First-principles data

Formula & Symmetry & System & Method & Remark & Result \\
\hline
free-standing HfO$_{2}$ slab (parent phase: tetragonal P42/nmc, orientation: (001), cation layers: 2) & - & Miller indices based on a 3.6 × 3.6 × 5.2 Å unit cell, in-plane lattice constants relaxed with symmetry imposed, areas taken before relaxation, unpassivated & one-shot HSE06 on r²SCAN+rVV10 orbitals and geometries & not checked against measurements; keeps its phase only while its symmetry is held; the k-mesh can miss a band edge & E$_{vac}$ − E$_{CBM}$(bulk) averaged over both faces 2.46 eV \\
(2×1) Si(001) with H termination everywhere else & - & band of the Si-H stretch of SiH bonded to B and two Si (one mode per cell) at the reacting site after the step BH3(g) → BH2* + H* (at the two atoms of one dimer (bare Si and bare Ge)), 2.4 nm² supercell & rev-vdW-DF2 & the product may have lower forms & ⟨d⟩ of the stretching bonds 1.513 Å \\
Al3Sc & Pm-3m & Si on Al's site & r²SCAN & - & net Bader charge of silicon -1.60 e; magnetic moment on the Si atom 0.0 μB; defect relaxation volume -3.7 Å^3; nearest Si–Sc separation 2.83 Å; nearest Si–Al separation 2.90 Å \\
ScF3(100) at its fivefold site & - & reaction Sc(Me2amd)2* + F* → Sc vacancy + ScF(Me2amd)2(g) (Me2amd = N,N'-dimethylacetamidinate) at a top Sc atom (originally bonded to 5 F), 1.62 nm² cell & r²SCAN+rVV10 & not checked against measurements; a state may be metastable; crowded by its periodic images; the vacancy's form may be peculiar to r2SCAN+rVV10 & energy to desorb the etch product 4.65 eV \\
pair of neutral B and Os atoms in vacuum & - & lowest electronic state found, relative to the separated-atom limit & scalar-relativistic MP2 & not checked against measurements & interaction potential at an internuclear distance of 0.2 Å 6053.3 eV; interaction potential at an internuclear distance of 0.25 Å 3694.3 eV; interaction potential at an internuclear distance of 0.3 Å 2415.8 eV; interaction potential at an internuclear distance of 0.35 Å 1637.5 eV; interaction potential at an internuclear distance of 0.4 Å 1136.5 eV; interaction potential at an internuclear distance of 0.45 Å 807.8 eV \\
gaseous Zr(NMe2)(OH) & - & name: (dimethylamido)(hydroxo)zirconium & binary-encounter-Bethe (BEB) theory on Hartree-Fock orbitals with an ωB97M-V threshold & not checked against measurements; Hartree-Fock's electronic state may differ from DFT's; a ground state's spin is unsure; spin-contaminated & total ionization cross section at an incident electron energy of 8 eV 0.851 Å²; total ionization cross section at an incident electron energy of 10 eV 1.80 Å²; total ionization cross section at an incident electron energy of 12 eV 2.76 Å²; total ionization cross section at an incident electron energy of 15 eV 4.21 Å²; total ionization cross section at an incident electron energy of 20 eV 7.05 Å²; total ionization cross section at an incident electron energy of 30 eV 11.0 Å² \\
clean surface of InGaZnO$_{4}$ in the amorphous phase & - & surface Ga atom (bonded to 3 O, and to C of the adsorbate; 1.2 Å below the adsorbate-free surface's top heavy atom) beside reacted CF2 (split into CF (on Ga and O) and F (on Ga and Zn)), at a coverage of 0.86/nm² & r²SCAN on r²SCAN+rVV10 geometries & one small patch, and a learned potential made the glass; other products may be lower & Bader charge on Ga in the ground state 1.79 e; Q$_{Bader}$ of Ga (final state, incl. core-hole charge) 2.14 e \\
amorphous oxide of Ga and Zn in the atomic ratio 2:1 & - & Zn atom (neighbours O at 1.96, 1.99, 2.00, 2.08 and 2.19 Å; nearest metal Ga at 2.79 Å; 4.41 Å from the defect) at interstitial H (charge 0; as H on metal; nearest metals Zn at 1.7 Å, Zn at 1.8 Å, Zn at 2.1 Å, Ga at 3.3 Å and Ga at 3.5 Å) & LAK on r²SCAN geometries & a learned potential made the glass; the isotropic part lacks core polarization; this form is never the stable one in HSE06 & Fermi contact term a$_{iso}$ for ⁶⁷Zn -22.7 MHz; smallest-magnitude ⁶⁷Zn A-tensor principal component -16.4 MHz; zinc-67 principal hyperfine parameter A of intermediate magnitude -18.2 MHz; largest-magnitude principal value of the ⁶⁷Zn hyperfine tensor -33.5 MHz \\
CH$_{3}$NH$_{2}$(ads) on Si-terminated WSi$_{2}$(112), tetragonal phase & - & - & detailed balance with unit sticking on RPBE//rev-vdW-DF2 & the same calculation in rev-vdW-DF2 missed its lab check on binding energies & desorption rate constant at 200 °C, log10(k/s⁻¹) 9.7; desorption rate constant at 300 °C, log10(k/s⁻¹) 10.9; desorption rate constant at 400 °C, log10(k/s⁻¹) 11.7 \\
clean bixbyite Y$_{2}$O$_{3}$(111) & - & reaction Y* + 3 HCl(g) + NH3(g) → Y vacancy holding 3 H + YCl3(NH3)(g) at a top Y atom (originally bonded to 5 O), surface unit cell of 1.94 nm² & RPBE//r²SCAN+rVV10 & not checked against measurements & ΔE$_{overall}$ per atom removed -1.91 eV \\
intermediate on the gas-phase potential energy surface for RhCl(CO)$_{2}$ + Si$_{2}$Cl$_{6}$ → Rh(SiCl$_{3}$)(CO)$_{2}$ + SiCl$_{4}$ & - & singlet, containing the reactant's Rh–Cl bond and the product's Rh–Si bond but no other reacting bond & r²SCAN-D4//ωB97X-D3(BJ) & not checked against measurements & ΔH_298 with respect to the isolated reactants -123.1 kJ/mol \\
the reaction Ru(acac)2(CO)2* + H* → Ru(acac)(CO)2* + Hacac* on Ru(10-15) & - & Hacac: acetylacetone (enol), acac: acetylacetonate & r²SCAN+rVV10//rev-vdW-DF2 & this method puts whole depositions too far uphill & Δ$_{r}$E for separately adsorbed species -2.18 eV \\
clean NiSi(010) surface (indexed in Pnma with b as the shortest axis) & - & C atom (in C5CrO5; bonded to O and Cr, and to Ni of the surface) of reacted Cr(CO)6 (split into C5CrO5 (on Ni and Si) and CO (on Ni)), at a coverage of 0.89/nm² & r²SCAN+rVV10 & the thin slab distorts; the surface is metastable, as it has a lower form; other products may be lower & C–O bond length 1.16 Å; C–Cr bond length 2.04 Å; interatomic distance of the C-Ni bond (adsorbate to substrate) 1.98 Å; Δz above the uppermost heavy atom of the adsorbate-free surface 2.2 Å \\
gas-phase dissociative electron attachment e⁻ + AlH(nPr) → Al(nPr) + H⁻ & - & - & B2GP-PLYP-D3(BJ)//ωB97X-D3(BJ) & not checked against measurements & thermochemical threshold at 0 K 1.48 eV \\
the gas-phase protolysis MoO2Br2 + HCOOH → MoO2(HCOO)Br + HBr & - & - & transition-state theory with Eckart tunneling on r²SCAN-D4//ωB97X-D3(BJ) & the same calculation in ωB97M-V missed its lab check on rates & log10 of the bimolecular rate constant in cm³/(molecule·s) at 100 °C (high-pressure limit) -19.4; log10 of the bimolecular rate constant in cm³/(molecule·s) at 200 °C (high-pressure limit) -18.4; log10 of the bimolecular rate constant in cm³/(molecule·s) at 300 °C (high-pressure limit) -17.7; log10 of the bimolecular rate constant in cm³/(molecule·s) at 400 °C (high-pressure limit) -17.2 \\
gaseous HfCl2(OtBu) & - & name: (tert-butoxo)dichlorohafnium & binary-encounter-Bethe (BEB) theory on Hartree-Fock orbitals with an ωB97M-V threshold & not checked against measurements; Hartree-Fock's electronic state may differ from DFT's & total ionization cross section at an incident electron energy of 50 eV 20.1 Å²; total ionization cross section at an incident electron energy of 70 eV 21.5 Å²; total ionization cross section at an incident electron energy of 100 eV 21.0 Å²; total ionization cross section at an incident electron energy of 200 eV 16.7 Å²; total ionization cross section at an incident electron energy of 500 eV 9.82 Å²; total ionization cross section at an incident electron energy of 1000 eV 5.96 Å² \\
SiOH(a) → OH(a) + Si(a) on the W(110) facet & - & - & RPBE//rev-vdW-DF2 & not checked against measurements & Δ$_{r}$E for separately adsorbed species 0.19 eV \\
gaseous SiH2(tBu) & - & name: (tert-butyl)dihydridosilicon & PBE0-D3(BJ)//ωB97X-D3(BJ) & not checked against measurements & vertical ionization energy 7.92 eV; first adiabatic ionization energy 6.87 eV; vertical electron affinity EA_v 0.64 eV; anion vertical electron detachment energy (VEDE) 1.68 eV \\
Rh(cyclo[CCHCHCHCH])(C2H4)2 adsorbed on Al/Rh-terminated RhAl(110) & - & - & optB88-vdW//rev-vdW-DF2 & the same calculation in rev-vdW-DF2 missed its lab check & formation energy (reference species: Rh(s), CH$_{4}$(g), H$_{2}$(g)) 9.03 eV \\
non-crystalline In–Ga–Zn oxide with [In]:[Ga]:[Zn] = 3:1:2 & - & O atom (bonded to 2 In, 1 Ga and 1 Zn; 2.99 Å from the defect) at an O vacancy holding one H (charge -1; as H on metal; the missing O was bonded to 2 In and 1 Ga; nearest metals In at 2.0 Å, In at 2.3 Å, Ga at 2.4 Å, Ga at 3.0 Å and Zn at 3.5 Å) & r²SCAN & not checked against measurements; a learned potential made the glass; metals trap two of the electrons, and in HSE06 such forms are almost never as stable as charge +1; without the cell's charged background, about 0.2 eV higher per unit of positive charge; with the core hole its sign may differ & O 1s BE shift (initial state only) vs. mean O BE of the defect-free film -0.35 eV; O 1s binding energy shift in the initial-state approximation, relative to the same atom without the defect -0.07 eV \\
gas-phase dissociative ionization e⁻ + BiMe2 → BiMe⁺ + CH3 + 2 e⁻ & - & - & B2GP-PLYP-D3(BJ)//ωB97X-D3(BJ) & not checked against measurements & thermochemical threshold at 0 K 9.15 eV \\
aqueous cleavage of the Ga-O bond of [Ga(H2O)5-OH2]³⁺ by water & - & neat H₂O, water-exchange pathway, 3 added explicit H₂O & ωB97M-V/C-PCM//B3LYP-D4 & this method missed its lab check; continuum solvation is poor at so high a charge & Gibbs energy change ΔG for forming the prereaction complex from the separated reactants at 25 °C -71.5 kJ/mol; ΔG(separated reactants → TS) at 25 °C for Ga–O rupture -4.4 kJ/mol; ΔG$_{PC}$ relative to isolated reactants (T = 25 °C) -63.9 kJ/mol \\
gaseous Zn(OiPr)2 & - & name: diisopropoxozinc & binary-encounter-Bethe (BEB) theory on Hartree-Fock orbitals with an ωB97M-V threshold & not checked against measurements & total ionization cross section at an incident electron energy of 10 eV 0.102 Å²; total ionization cross section at an incident electron energy of 12 eV 0.584 Å²; total ionization cross section at an incident electron energy of 15 eV 1.96 Å²; total ionization cross section at an incident electron energy of 20 eV 6.15 Å²; total ionization cross section at an incident electron energy of 30 eV 12.9 Å²; total ionization cross section at an incident electron energy of 50 eV 19.1 Å² \\
cuprite Cu$_{2}$O & - & interstitial Si (Si$_{\mathrm{i}}$) & r²SCAN with HSE06 band edges & a lower state may be missing; spin-orbit coupling matters here, and is left out; the carriers probably lie mostly on the host's atoms & ε(0/1-) − E$_{v}$ 1.48 eV; E$_{c}$ − ε(0/1-) 0.56 eV \\
SiO$_{2}$/4H-SiC(1$\bar{1}$00) & - & C atom (bonded to 3 Si at 1.84 to 1.85 Å; 0.0 Å from the defect's centre; 0.4 Å into the 4H-SiC from the interface) at a C dangling bond (backed by three Si) (charge 0; spin moment 1 μB; 0.4 Å into the 4H-SiC from the interface) in a stack & HSE & one small model of the interface & carbon partial atomic charge (IAO scheme, ground state) -0.83 e \\
alpha-Al$_{2}$O$_{3}$ & R$\bar{3}$c & N incorporated on the O sublattice (N$_{\mathrm{O}}$), q = +5, N displaced from the lattice site on relaxation, similar to a vacancy–interstitial complex & HSE & - & smallest eigenvalue of the on-site force-constant matrix of N 7.9 eV/Å²; N self-force constant in the principal direction of intermediate stiffness 57.5 eV/Å²; on-site force constant of N along the stiffest direction 63.2 eV/Å² \\
non-crystalline In–Ga–Zn oxide with [In]:[Ga]:[Zn] = 5:1:3 & - & O atom (bonded to 3 In; 3.38 Å from the defect) at an O vacancy (charge 0; the missing O was bonded to 2 In, 1 Ga and 1 Zn; nearest metals In at 1.6 Å, In at 2.0 Å, Zn at 2.5 Å, Ga at 2.8 Å and Zn at 3.6 Å) & r²SCAN & not checked against measurements; a learned potential made the glass; with the core hole its sign may differ & O 1s BE shift (initial state only) vs. mean O BE of the defect-free film -0.62 eV; O 1s binding energy shift in the initial-state approximation, relative to the same atom without the defect -0.02 eV \\
formation of [ScF$_{5}$(H$_{2}$O)]²⁻ from [ScF$_{4}$(H$_{2}$O)$_{2}$]⁻ and F⁻ with loss of H$_{2}$O in aqueous solution & - & - & ωB97M-V/SMD//B3LYP-D4 with 12 explicit outer waters plus a DLPNO-CCSD(T) correction found without them & the same calculation in ωB97M-V/SMD missed its lab check; the method's mean absolute error on like measurements is 2.3 log units & decadic logarithm of the complexation constant at 25 °C 3.5 \\
C54 TiSi$_{2}$ with As substituted on Si sites at the (113) twin boundary & - & areal solute density 1/0.72 nm⁻², indices referred to a cell with a < b < c & RPBE & not checked against measurements & energy change on moving the solute from a substitutional site in bulk TiSi$_{2}$ to the most stable segregation site -0.21 eV \\
gaseous IrI & - & name: iridium monoiodide & ωB97M-V//ωB97X-D3(BJ) & the ion may have a lower form & E(cation//cation) − E(cation//neutral) -0.05 eV \\
process SOF$_{2}$(g) + e⁻ → SF$_{2}$(g) + O⁺(g) + 2e⁻ & - & - & PBE0-D3(BJ)//ωB97X-D3(BJ) & not checked against measurements & thermochemical threshold at 0 K 19.35 eV \\
gaseous ZnC10H23NO in the saturated vapor over solid Zn2(C8H18NO)2(Et)2 (C8H18NO has SMILES CC(CC(C)(C)[O-])N(C)C) & - & P$\bar{1}$ phase, molecular solid, 1 formula unit in each primitive cell & rev-vdW-DF2 & this method missed its lab check on differences between like compounds; melting and decomposition are ignored; this method overstates metal-organics' vapor pressures, on average over tenfold; this functional's sublimation energies depend on the pseudopotentials & vapour-phase mole fraction at the temperature where the vapour pressure reaches 1 Torr 0.051 \\